First-principles data

K2MnTe2 [Ibam] by r2SCAN+rVV10 → net magnetization 0.0 Bohr magnetons per atom
Ac2BiO3Br3 [C2/m] by r2SCAN → net magnetization 0.0 Bohr magnetons per atom
Cr4Tl3O12 [R3] by r2SCAN+U (remark: the magnetic order is undecided) → net magnetization 0.2 Bohr magnetons per atom
TaCuLi2Se4 [I222] by vdW-DF-cx → net magnetization 0.0 Bohr magnetons per atom
Sr3BO3P [P6_3/mmc] by PBE → net magnetization 0.0 Bohr magnetons per atom
MnRhO4 [Cmmm] by r2SCAN → net magnetization 0.4 Bohr magnetons per atom
ZnRb2GeSe4 [I-42m] by r2SCAN+rVV10 → net magnetization 0.0 Bohr magnetons per atom
ZrCrNaF7 [C2/m] by r2SCAN+U (remark: the magnetic order is undecided) → net magnetization 0.0 Bohr magnetons per atom